Computed values

- Ba2NbIrO6 (barium niobium iridium oxide) (#225), La dopant on a Ba site, 1 in 6: vdW-DF-cx (remark: doubtful: it includes the strain energy of another functional's geometry) substitution energy 0.57 eV
- Pt3In2 (P63/mmc), Ru substituting for In (site 3 of 3), 1 in 16: PBEsol substitution energy 3.04 eV
- intermetallic Ti3Sn (#221), Pb dopant on a Sn site, 1 in 8: r²SCAN substitution energy 0.80 eV
- Pb2Sn4Se5Te (P3m1), Au substituting for Sn (site 2 of 4), 1 in 12: PET-OMat-S (machine-learned potential) substitution energy 1.18 eV
- SrGa2Se2Te2 (Cccm), I substituting for Se, 1 in 8: HSE06 (remark: doubtful: it includes the strain energy of another functional's geometry) substitution energy 1.32 eV
- hexagonal InYO3 (#185), Au dopant on an In site, 1 in 6: optB88-vdW (remark: doubtful: it includes the strain energy of another functional's geometry) substitution energy 4.40 eV
- magnetite (Fe3O4), Zr dopant on a Fe site (4-fold site), 1 in 12: PBEsol substitution energy -2.49 eV
- intermetallic Mg5Pd6Sn (#10), Au dopant on a Pd site (next to 7 Mg, 6 Pd and 1 Sn), 1 in 12: r2SCAN+D3(BJ)+SOC (remark: doubtful: it includes the strain energy of another functional's geometry) substitution energy 0.31 eV
- Cr4NiGaS8 (I-4m2), Bi substituting for S (next to 3 Cr and 1 Ni), 1 in 16: PBEsol substitution energy 2.60 eV
- ordered PbS0.5Te0.5 (#26), Bi dopant on a Pb site (6-fold site), 1 in 16: r²SCAN substitution energy 1.21 eV
- AlGa5P5As (#156), Sn dopant on a P site (site 1 of 5), 1 in 15: r²SCAN substitution energy 2.26 eV
- CaH2PbO2Br2 (#8), N dopant on an O site (3-fold site), 1 in 8: LDA (remark: doubtful: it includes the strain energy of another functional's geometry) substitution energy 4.87 eV
- Zn2Cd2SSe3 (#38), P dopant on a Se site (site 2 of 2), 1 in 12: PET-OMat-S (machine-learned potential) substitution energy 1.52 eV
- Hf2TiPd4As4 (hafnium titanium palladium arsenide) (#6), Te dopant on an As site (next to 2 Hf, 4 Pd and 1 Ti), 1 in 16: PBEsol substitution energy 0.41 eV
- intermetallic Cu2ZnAl2 (#13), Mg dopant on a Zn site, 1 in 6: PBEsol substitution energy 0.16 eV
- CdSn5Te6 (C2/m), Bi substituting for Sn (site 1 of 3), 1 in 15: PBEsol (remark: doubtful) substitution energy 0.35 eV
- VWN2 (vanadium tungsten nitride) (#156), Ti dopant on a vanadium site (site 3 of 3), 1 in 12: HSE06 substitution energy -1.37 eV
- 3C-SiC, Mg dopant on a Si site, 1 in 27: r2SCAN+D3(BJ)-ATM substitution energy 4.39 eV
- ordered WS1.75Te0.25 (#6), Se dopant on a S site (site 7 of 7), 1 in 28: PET-OMAD-S+D3(BJ) (machine-learned potential) substitution energy 0.66 eV
- Cu3SbS4 (#31), Cr dopant on a Cu site (site 1 of 2), 1 in 12: r2SCAN+rVV10 substitution energy -0.01 eV
- delta-Al3FeSi2 (#60), Zn dopant on an Al site (10-fold site), 1 in 12: PBEsol substitution energy 0.33 eV
- BaTiO3 (Pm), Ge substituting for O (next to 1 Ti), 1 in 18: GAM (remark: doubtful: it includes the strain energy of another functional's geometry) substitution energy 7.73 eV
- WMoTe4 (P-6m2), I substituting for Te (next to 3 Mo), 1 in 16: LDA (remark: doubtful: it includes the strain energy of another functional's geometry) substitution energy 0.56 eV
- ZrHfCN (#119), B dopant on a C site, 1 in 8: AM05 (remark: doubtful: it includes the strain energy of another functional's geometry) substitution energy 0.76 eV